Computed values

GGA-PBEsol predicts that Cu3Al in P63/mmc has a phonon-limited resistivity along the most conductive direction at 300 K of 3.33 uOhm cm, an electrical resistivity anisotropy ratio (max/min) of 1.47, an electron-phonon resistivity at 77 K in the Ziman approximation of 0.59 uOhm cm, a phonon-limited temperature coefficient of resistivity α (300 K) of 0.372 % per K, an electron mean free time in the Drude model at 300 K of 17.6 fs and a Drude plasma frequency ω$_{p}$ from PBEsol of 8.13 eV.
GGA-PBEsol gives TaC in R-3m a phonon-limited resistivity along the most conductive direction at 300 K of 33.66 uOhm cm, an electrical resistivity anisotropy ratio (max/min) of 1.45 and a 300 K nanowire resistivity for a square cross section 8 nm on a side of 44.5 uOhm cm.
GGA-PBEsol gives NbPS in Immm a phonon-limited resistivity along the most conductive direction at 300 K of 127.19 uOhm cm, an electrical resistivity anisotropy ratio (max/min) of 2.60 and a 300 K nanowire resistivity for a square cross section 8 nm on a side of 141.6 uOhm cm.
GGA-PBEsol gives P1 Po1 Zr2 in R-3m a phonon-limited resistivity along the most conductive direction at 300 K of 22.52 uOhm cm, an electrical resistivity anisotropy ratio (max/min) of 4.15, an electron-phonon resistivity at 77 K in the Ziman approximation of 5.22 uOhm cm, a phonon-limited temperature coefficient of resistivity α (300 K) of 0.36 % per K, an electron mean free time in the Drude model at 300 K of 10.6 fs and a Drude plasma frequency ω$_{p}$ from PBEsol of 3.91 eV.
GGA-PBEsol gives N6 Sc3 Ta2 in C2/m a phonon-limited resistivity along the most conductive direction at 300 K of 35.74 uOhm cm, an electrical resistivity anisotropy ratio (max/min) of 1.56, an electron-phonon resistivity at 77 K in the Ziman approximation of 3.97 uOhm cm, a phonon-limited temperature coefficient of resistivity α (300 K) of 0.46 % per K, an electron mean free time in the Drude model at 300 K of 8.4 fs and a Drude plasma frequency ω$_{p}$ from PBEsol of 3.55 eV.
GGA-PBEsol gives Ce1 Ga1 Ni4 in Cmmm a phonon-limited resistivity along the most conductive direction at 300 K of 23.46 uOhm cm, an electrical resistivity anisotropy ratio (max/min) of 1.70, an electron-phonon resistivity at 77 K in the Ziman approximation of 4.74 uOhm cm, a phonon-limited temperature coefficient of resistivity α (300 K) of 0.36 % per K, an electron mean free time in the Drude model at 300 K of 17.1 fs and a Drude plasma frequency ω$_{p}$ from PBEsol of 3.14 eV.
GGA-PBEsol gives Ca2 Pt1 in Fm-3m a phonon-limited resistivity along the most conductive direction at 300 K of 12.36 uOhm cm, an electrical resistivity anisotropy ratio (max/min) of 1.00, an electron-phonon resistivity at 77 K in the Ziman approximation of 2.39 uOhm cm, a phonon-limited temperature coefficient of resistivity α (300 K) of 0.35 % per K, an electron mean free time in the Drude model at 300 K of 57.4 fs and a Drude plasma frequency ω$_{p}$ from PBEsol of 2.63 eV.
GGA-PBEsol predicts that LiIn2 in Cmcm has a phonon-limited resistivity along the most conductive direction at 300 K of 16.13 uOhm cm, an electrical resistivity anisotropy ratio (max/min) of 3.51, an electron-phonon resistivity at 77 K in the Ziman approximation of 6.65 uOhm cm, a phonon-limited temperature coefficient of resistivity α (300 K) of 0.342 % per K, an electron mean free time in the Drude model at 300 K of 6.8 fs and a Drude plasma frequency ω$_{p}$ from PBEsol of 4.94 eV.
GGA-PBEsol gives Cu2 I1 Sr2 in P-6m2 a phonon-limited resistivity along the most conductive direction at 300 K of 13.18 uOhm cm, an electrical resistivity anisotropy ratio (max/min) of 134.15, an electron-phonon resistivity at 77 K in the Ziman approximation of 3.92 uOhm cm, a phonon-limited temperature coefficient of resistivity α (300 K) of 0.35 % per K, an electron mean free time in the Drude model at 300 K of 18.3 fs and a Drude plasma frequency ω$_{p}$ from PBEsol of 3.68 eV.
r²SCAN gives Ge1 Sn1 Yb1 in Cmcm a phonon-limited resistivity along the most conductive direction at 300 K of 16.51 uOhm cm, an electrical resistivity anisotropy ratio (max/min) of 3.11, a phonon-limited resistivity at 77 K from the Ziman formula (r2SCAN) of 5.04 uOhm cm, a r2SCAN relative temperature coefficient of the electron-phonon resistivity, d(ln ρ)/dT, at 300 K of 0.343 % per K, a Drude mean free time of electrons at 300 K from the r2SCAN functional of 9.2 fs and a plasma energy ħω_p (r2SCAN) of 4.73 eV.
GGA-PBEsol gives TaAu2 in P6/mmm a phonon-limited resistivity along the most conductive direction at 300 K of 6.22 uOhm cm, an electrical resistivity anisotropy ratio (max/min) of 4.72, an electron-phonon resistivity at 77 K in the Ziman approximation of 2.45 uOhm cm, a phonon-limited temperature coefficient of resistivity α (300 K) of 0.35 % per K, an electron mean free time in the Drude model at 300 K of 15.1 fs and a Drude plasma frequency ω$_{p}$ from PBEsol of 4.98 eV.
GGA-PBEsol gives Cu2 Si2 Y1 in I4/mmm a phonon-limited resistivity along the most conductive direction at 300 K of 8.67 uOhm cm, an electrical resistivity anisotropy ratio (max/min) of 1.10, an electron-phonon resistivity at 77 K in the Ziman approximation of 1.17 uOhm cm, a phonon-limited temperature coefficient of resistivity α (300 K) of 0.388 % per K, an electron mean free time in the Drude model at 300 K of 20.2 fs and a Drude plasma frequency ω$_{p}$ from PBEsol of 5.13 eV.
GGA-PBEsol predicts that C2 In1 Ti3 in R3m has a phonon-limited resistivity along the most conductive direction at 300 K of 10.03 uOhm cm, an electrical resistivity anisotropy ratio (max/min) of 4.28, an electron-phonon resistivity at 77 K in the Ziman approximation of 1.14 uOhm cm, a phonon-limited temperature coefficient of resistivity α (300 K) of 0.44 % per K, an electron mean free time in the Drude model at 300 K of 41.3 fs and a Drude plasma frequency ω$_{p}$ from PBEsol of 2.96 eV.
GGA-PBEsol gives HfFeRu2 in Fm-3m a phonon-limited resistivity along the most conductive direction at 300 K of 15.48 uOhm cm, a mean spin polarization of the phonon-limited electrical conductivity of -49 %, an absolute value of the average spin polarisation of the phonon-limited current of 49 % and a maximum spin polarization of the phonon-limited current over all directions of 49 %.
r²SCAN predicts that P2 Si1 W3 in P-62m has a phonon-limited resistivity along the most conductive direction at 300 K of 11.36 uOhm cm, an electrical resistivity anisotropy ratio (max/min) of 2.28, a phonon-limited resistivity at 77 K from the Ziman formula (r2SCAN) of 2.52 uOhm cm, a r2SCAN relative temperature coefficient of the electron-phonon resistivity, d(ln ρ)/dT, at 300 K of 0.38 % per K, a Drude mean free time of electrons at 300 K from the r2SCAN functional of 11.4 fs and a plasma energy ħω_p (r2SCAN) of 4.86 eV.
GGA-PBEsol predicts that TiSiS in P4/nmm has a phonon-limited resistivity along the most conductive direction at 300 K of 19.03 uOhm cm, an electrical resistivity anisotropy ratio (max/min) of 5.43, an electron-phonon resistivity at 77 K in the Ziman approximation of 1.60 uOhm cm, a phonon-limited temperature coefficient of resistivity α (300 K) of 0.43 % per K, an electron mean free time in the Drude model at 300 K of 29.7 fs and a Drude plasma frequency ω$_{p}$ from PBEsol of 2.51 eV.
GGA-PBEsol gives CaAl2Ge2 in P-3m1 a phonon-limited resistivity along the most conductive direction at 300 K of 44.99 uOhm cm, an electrical resistivity anisotropy ratio (max/min) of 1.93, an electron-phonon resistivity at 77 K in the Ziman approximation of 8.31 uOhm cm, a phonon-limited temperature coefficient of resistivity α (300 K) of 0.37 % per K, an electron mean free time in the Drude model at 300 K of 21.8 fs and a Drude plasma frequency ω$_{p}$ from PBEsol of 2.05 eV.
GGA-PBEsol gives As3 Be4 Pb1 in P4/mmm a phonon-limited resistivity along the most conductive direction at 300 K of 54.80 uOhm cm, an electrical resistivity anisotropy ratio (max/min) of 2.28, an electron-phonon resistivity at 77 K in the Ziman approximation of 15.30 uOhm cm, a phonon-limited temperature coefficient of resistivity α (300 K) of 0.35 % per K, an electron mean free time in the Drude model at 300 K of 5.3 fs and a Drude plasma frequency ω$_{p}$ from PBEsol of 3.69 eV.
GGA-PBEsol gives Mg1 Na1 Pd2 in P4/mmm a phonon-limited resistivity along the most conductive direction at 300 K of 2.59 uOhm cm, an electrical resistivity anisotropy ratio (max/min) of 1.49, an electron-phonon resistivity at 77 K in the Ziman approximation of 0.57 uOhm cm, a phonon-limited temperature coefficient of resistivity α (300 K) of 0.35 % per K, an electron mean free time in the Drude model at 300 K of 43.8 fs and a Drude plasma frequency ω$_{p}$ from PBEsol of 6.20 eV.
GGA-PBEsol predicts that S1 Te1 Zr1 in P-3m1 has a phonon-limited resistivity along the most conductive direction at 300 K of 50.84 uOhm cm, an electrical resistivity anisotropy ratio (max/min) of 12.01, an electron-phonon resistivity at 77 K in the Ziman approximation of 12.82 uOhm cm, a phonon-limited temperature coefficient of resistivity α (300 K) of 0.36 % per K, an electron mean free time in the Drude model at 300 K of 8.5 fs and a Drude plasma frequency ω$_{p}$ from PBEsol of 2.81 eV.
GGA-PBEsol predicts that Cd1 Sn1 Y1 in I4/mmm has a phonon-limited resistivity along the most conductive direction at 300 K of 12.98 uOhm cm, an electrical resistivity anisotropy ratio (max/min) of 2.61, an electron-phonon resistivity at 77 K in the Ziman approximation of 2.97 uOhm cm, a phonon-limited temperature coefficient of resistivity α (300 K) of 0.352 % per K, an electron mean free time in the Drude model at 300 K of 21.2 fs and a Drude plasma frequency ω$_{p}$ from PBEsol of 3.76 eV.
GGA-PBEsol gives epsilon-FeSi-type nickel monosilicide a phonon-limited resistivity along the most conductive direction at 300 K of 33.71 uOhm cm, an electrical resistivity anisotropy ratio (max/min) of 1.00 and a 300 K nanowire resistivity for a square cross section 8 nm on a side of 59.7 uOhm cm.
GGA-PBEsol gives Ca3 N1 Na1 in R3m a phonon-limited resistivity along the most conductive direction at 300 K of 7.42 uOhm cm, an electrical resistivity anisotropy ratio (max/min) of 26.71, an electron-phonon resistivity at 77 K in the Ziman approximation of 1.75 uOhm cm, a phonon-limited temperature coefficient of resistivity α (300 K) of 0.37 % per K, an electron mean free time in the Drude model at 300 K of 50.7 fs and a Drude plasma frequency ω$_{p}$ from PBEsol of 2.97 eV.
GGA-PBEsol predicts that Co1 P2 W1 in P6$_{3}$/mmc has a phonon-limited resistivity along the most conductive direction at 300 K of 20.11 uOhm cm, an electrical resistivity anisotropy ratio (max/min) of 1.47 and a 300 K nanowire resistivity for a square cross section 8 nm on a side of 28.8 uOhm cm.